Calculated properties

Zr6RuO in R-3 by r²SCAN, from the optical spectrum => ħω_p (Drude) 2.74 eV
Fe4Ir in I4/m, #87 by r²SCAN+rVV10, from the optical spectrum => ħω_p (Drude) 4.77 eV
AlTi4N3 in P63/mmc by r²SCAN, from the optical spectrum => ħω_p (Drude) 1.68 eV
CoHf2In in C2/m, #12 by r²SCAN, from the optical spectrum => ħω_p (Drude) 3.60 eV